| compound | case | functional | remark | enthalpy of mixing from the two-dimensional end members Al2TeSe and Al2TeS of the same structure type [meV/atom] |
|---|---|---|---|---|
| Al6Te3Se2S | freestanding sheet | DFT (PBEsol) | doubtful: the cell and its end members may not have kept one structure | -2.160 |
| Al8Te4Se3S | sheet | PET-OMAD-S+D3(BJ) (machine-learned potential) | doubtful: the cell and its end members may not have kept one structure | -1.011 |
| Al4Te2SeS | sheet | PET-OMAD-S+D3(BJ) (machine-learned potential) | doubtful: the cell and its end members may not have kept one structure | -1.324 |